Computed values

Task: estimate the r²SCAN result for As3 Ga7 P2 Sb2 (No. 160).
Answer: a-axis length 4.059 Å, lattice parameter c 69.74 Å, calculated density 5.097 g/cm^3 and average nearest-neighbor distance ⟨dNN⟩ 2.442 Å

Q: What does HSE12s give for Mo1 Ta2 W4 (No. 166)?
A: The calculated energy band gap is 0.0 eV.

Q: What does WC give for Mg2Sc6BO (Fm-3m) (remark: doubtful: the average over energy may be far from the value at the Fermi level itself, and can even change the other way)?
A: The electronic density of states near the Fermi level (within about 0.2 eV) is 1.297 states/eV per atom.

Task: estimate the MACE-MPA-0 (machine-learned potential) result for Ga4Bi2AsSb (P3m1).
Answer: volume 30 Å^3/atom

Task: estimate the rev-vdW-DF2 result for As2Se3 (P-3m1) (remark: without LO-TO splitting).
Answer: highest optical phonon frequency at Γ 246 cm⁻¹

Task: estimate the PET-OMat-S (machine-learned potential) result for As2 Au1 Bi2 Hg1 (No. 6) (remark: doubtful: this method may have relaxed the cell to another structure than the given one; without LO-TO splitting).
Answer: highest optical phonon frequency at Γ 159 cm⁻¹

Task: estimate the optB88-vdW result for VAl (Cmmm).
Answer: electronic density of states near the Fermi level (within about 0.4 eV) 0.742 states/eV per atom

Task: estimate the HSE06 result for Br6 Na2 Pb1 Sr1 (No. 146).
Answer: calculated energy band gap 4.8 eV

Task: estimate the WC result for Ga1 H4 Na1 (No. 216).
Answer: calculated minimum direct band gap 4.626 eV

Task: estimate the r²SCAN result for Au2 Mn1 (No. 139).
Answer: formation enthalpy -0.3 eV per atom

Task: estimate the r²SCAN result for Al2 As3 In2 Sb1 (No. 25).
Answer: a-axis length 4.233 Å, b lattice parameter 4.255 Å, lattice parameter c 12.02 Å, calculated density 4.833 g/cm^3 and average nearest-neighbor distance ⟨dNN⟩ 2.551 Å

Task: estimate the PBE0 result for Ag2Cu2TiS4 (I-42m).
Answer: volume 20 Å^3/atom

Q: What does HSE06 give for Al3 As4 Ga5 Sb4 (No. 38) (+3% axial strain in the [100] direction)?
A: The calculated minimum direct band gap is 0.762 eV.

Task: estimate the r2SCAN+SOC result for In1 Pd2 Sr1 (No. 194).
Answer: formation enthalpy -0.7 eV per atom

Q: What does PBEsol give for P1 Pd1 Sr1 (No. 109) (-1% axial strain in the [100] direction)?
A: The volume is 21 Å^3/atom.

Q: What does r²SCAN give for Al6 As3 Ga1 P4 (No. 160)?
A: The bulk modulus K is 83 GPa.

Q: What does PBEsol give for C5 Si4 Ti1 (No. 156)?
A: The lowest ω_opt(Γ) (< 0 if imaginary) is 101.7 cm⁻¹.

Task: estimate the PBEsol result for Ga1 Ni1 Ta1 (No. 189) (remark: doubtful).
Answer: electron-phonon resistivity at 300 K 240 μΩ cm

Task: estimate the r²SCAN result for Co3 Ir3 Mo1 Ti1 (No. 115).
Answer: electronic density of states near the Fermi level (within about 0.2 eV) 0.547 states/eV per atom

Q: What does HSE06+D3 give for γ-InSe (-2% axial strain in the [1-100] direction)?
A: The volume is 30 Å^3/atom.

Q: What does PET-OMAD-S (machine-learned potential) give for Mo5 Ta1 (No. 65) ((001) in-plane biaxial strain of +2%)?
A: The E(ε) − E(0) is 12.70 meV/atom and the direction-averaged in-plane stress σip (positive for tension) is 6.364 GPa.

Q: What does PBEsol give for C5 Si4 Sn1 (No. 44)?
A: The volume is 11 Å^3/atom.

Q: What does LDA give for Ag3AlB8 (P6/mmm)?
A: The calculated energy band gap is 0.0 eV.

Task: estimate the r²SCAN result for Ge2 Pd3 (No. 164).
Answer: bulk resistivity × MFP, c direction 9.097 10⁻¹⁶ Ω m²

Q: What does LDA give for S3 Sc2 (No. 71) (remark: without LO-TO splitting)?
A: The highest optical phonon frequency at Γ is 337 cm⁻¹.

Task: estimate the HSE06 result for Au1 Pd3 (No. 139) ((100) in-plane biaxial strain of -2.25%) (remark: without LO-TO splitting).
Answer: highest optical phonon frequency at Γ 197 cm⁻¹

Q: What does PET-OMAD-S (machine-learned potential) give for MoRh6Al (P4/mmm)?
A: The elastic stiffness c44 is 185.6 GPa, the Poisson's ratio (Voigt–Reuss–Hill average) is 0.263, the longitudinal wave velocity of the polycrystalline aggregate is 6.252 km/s, the isotropic aggregate VS is 3.545 km/s and the Debye temperature from elastic wave velocities is 491.7 K.

Q: What does r²SCAN give for MoPt2Ag (P4/mmm)?
A: The calculated density is 15.73 g/cm^3, the average nearest-neighbor distance ⟨dNN⟩ is 2.740 Å, the a-axis length is 2.798 Å, the lattice parameter c is 8.006 Å and the mean distance d_avg of the 12 nearest atoms from the Ag site is 2.874 Å.

Q: What does PBEsol give for LuTiNO2 (I212121)?
A: The formation enthalpy is -2.8 eV per atom.

Task: estimate the PBEsol result for Hf2 Nb1 O8 Sc1 (No. 82).
Answer: bulk modulus K 188 GPa

Q: What does PBEsol give for AlIn3P4 (P-43m) (remark: without LO-TO splitting)?
A: The highest optical phonon frequency at Γ is 393 cm⁻¹.

Q: What does HSE06 give for Li1 Se2 Y1 (No. 166) (same cell size and shape as LiYS2)?
A: The calculated minimum direct band gap is 3.266 eV.